Calculated properties

With PW91, we obtain for ZrTiC (R3m) a density of states within about 0.2 eV of the Fermi level of 0.538 states/eV per atom, a mean Fermi velocity of 3.258 10⁵ m/s, a Drude plasma energy (mean over directions) of 3.551 eV, a Drude plasma energy (in the basal plane) of 3.848 eV, a Drude plasma energy (along c) of 2.866 eV and a resistivity times mean free path, ρλ (mean over directions) of 14.85 10⁻¹⁶ Ω m².